Calculated properties

Crystal; Space group; Method; Remark; net spin moment [Bohr magnetons per atom]
tetragonal InKSe2; I-42d, no. 122; r2SCAN meta-GGA; -; 0.00
hexagonal KCs3; P63/mmc, no. 194; r2SCAN+rVV10; -; 0.00
rock-salt TlCl; Fm-3m; r2SCAN+rVV10; -; 0.00
monoclinic Sn5HfSr4O16; Cm, no. 8; r2SCANh; -; 0.00
Fe2TeO6; P42/mnm; r2SCAN+U; -; 0.00
triclinic Zn8Cd3BaTe12; P1, no. 1; HSEsol; -; 0.00
rhombohedral SnSc17B36; R-3m, no. 166; r2SCAN meta-GGA; -; 0.00
half-Heusler RuZrSb; -; GGA-PBEsol; -; 0.00
hexagonal TcCr7N16; P-6m2, no. 187; r2SCAN meta-GGA; the magnetic order is undecided; 0.04
cubic Th2C; Fd-3m, no. 227; r2SCAN meta-GGA; the magnetic order is undecided; 0.19
orthorhombic Cr2VC2; Cmcm, no. 63; GGA-PBEsol; -; 0.00
cubic CdAgSb; F-43m, no. 216; r2SCAN+rVV10; -; 0.00
Sr2InAl3; Cm; r2SCAN meta-GGA; -; 0.00
Bi8InIr7O32; P1; r2SCANh; the magnetic order is undecided; 0.01
tetragonal Ga3CuLa; I4mm, no. 107; r2SCAN meta-GGA; -; 0.00
Pr2Au5Zn5; Cmmm; r2SCAN+rVV10; 4f moments left out; 0.00